DFT results

| crystal | symmetry | method | result |
|---|---|---|---|
| CaTiN2 | I-42d | DD-RSH-CAM | calculated minimum direct energy gap 4.331 eV |
| Zn4BeS4Te | R3m, rhombohedral | MACE-MPA-0 (machine-learned potential) | incompressibility 64 GPa |
| Hf4AsN2S | P-6m2, hexagonal | r²SCAN | room-temperature resistivity 37.6 uOhm cm |
| SnMgPb2Te4 | R-3m, rhombohedral | PBEsol | min. optical phonon freq. at Γ (imag. as negative) 40.16 cm-1 |